[LAK] rhombohedral Ag3Au2CuSn6 (No. 148) (remark: doubtful: it includes the strain energy of another functional's geometry): alloy formation enthalpy from the R-3 parent compounds Au5CuSn6 and Ag5CuSn6 = -38.68 meV atom⁻¹
[PET-OMAD-S (machine-learned potential)] rhombohedral AgAu4CuSn6 (No. 146) (remark: doubtful: the cell and its end members may not have kept one structure): alloy formation enthalpy from the R-3 parent compounds Au5CuSn6 and Ag5CuSn6 = -0.708 meV atom⁻¹